Simulation summary

Q: What does ωB97M-V/SMD//B3LYP-D4 give for H₃PO₄-mediated Ga–O bond scission in the Ga₂O₃ model cluster GaCl₂(H₂O)-OGa(OH)₂(H₂O) in water (3 additional explicit water molecules, 1 M etchant, pathway in which the metal first binds the incoming group) (remark: this method missed its lab check; a structure keeps a stray imaginary mode; includes the metal's uptake of water; the metal may hold too few waters; forms with a further bridge, which can be much lower, were left out)?
A: The electronic energy ΔE of the intact-bond intermediate with a new non-aqua ligand on the metal, measured from the isolated reactants is -107.5 kJ mol⁻¹.

Task: estimate the ωB97M-V/SMD//B3LYP-D4 result for In-O bond cleavage of the In(OH)₂(H₂O)-OGa(OH)₂(H₂O) cluster for an oxide of In, Ga, Zn or Sn such as IGZO or ITO, by H₃PO₄ in aqueous solution (3 additional explicit water molecules, 1 M etchant, pathway in which the metal first binds the incoming group) (remark: this method missed its lab check; includes the metal's uptake of water; the metal may hold too few waters; forms with a further bridge, which can be much lower, were left out).
Answer: electronic energy ΔE of the intact-bond intermediate with a new non-aqua ligand on the metal, measured from the isolated reactants -179.6 kJ mol⁻¹, ΔE(TS2, In–O cleavage) relative to separated reactants -134.2 kJ mol⁻¹ and product complex (PC) electronic energy relative to infinitely separated reactants -167.8 kJ mol⁻¹